Computed values

We ran r²SCAN with HSE06 band edges on a C_O center in AgNb3O8 [Ibam] (crystallographic position 8j, x/a = 0.01, y/b = 0.17, z/c = 0) (remark: further charges may be stable) and found that its unpaired-electron count n_unp at a net charge of +4 is 0.00, its unpaired-electron count n_unp at a net charge of +3 is 1, its unpaired-electron count n_unp at a net charge of +2 is 0.00 and its unpaired-electron count n_unp at a net charge of -2 is 0.00.

We ran DD-RSH-CAM on a H_i center in CuAu-ordered InGaP2 [P-4m2] and found that its (+/-) thermodynamic transition level above the valence band edge is 1.29 eV and its (+/-) thermodynamic transition level below the conduction band edge is 0.53 eV.

When NiTi2O5 (001) [Cmcm] (a half-occupied layer of NiO termination above O) is calculated with r²SCAN+U, the surface formation energy is 1.03 J m⁻².

We ran r²SCAN on the (01-12) surface of YbMo6Se8 [R-3] (ending in Se over half a plane of Se and Mo) and found that its surface formation energy is 0.54 J m⁻².